Q: What does DFT-r2SCAN give for tetragonal Ga₂GeSe in I-42d, #122?
A: The calculated gap's slope with the logarithm of the volume is -6.49 eV, the gap's slope with pressure is 108.7 meV per GPa and the calculated least direct gap's slope with the logarithm of the volume is -6.49 eV.